* aqueous Ge(OH)3-OSiH3 + H2SO4 reaction (Ge–O cleavage, SiGe oxide cluster model), microsolvated by 3 additional H2O, c(preassociated etchant) = 1 mol/L, competing associative path, not the lowest path found: ωB97M-V/C-PCM//B3LYP-D4 (remark: this method missed its lab check; rough, as a constrained structure stands in for a saddle) overall free-energy barrier ΔG‡ (25 °C, largest climb from the reactants or any earlier minimum) 46.3 kJ mol⁻¹
* splitting of Si(GeH3)2(OH)-SiH3 (a cluster standing in for SiGe) at its Si-Si bond by HF in water, plus 3 explicit H2O, etchant conc. 1 M, proceeding associatively: ωB97M-V/SMD//B3LYP-D4 (remark: this method missed its lab check) overall free-energy barrier ΔG‡ (25 °C, largest climb from the reactants or any earlier minimum) 94.2 kJ mol⁻¹, per-bond log10 TST rate (rate in s⁻¹) for 1 M etchant at T = 25 °C -3.7, log_10 of the second-order transition-state theory rate constant per bond in M⁻¹ s⁻¹ (25 °C, dilute limit) -3.7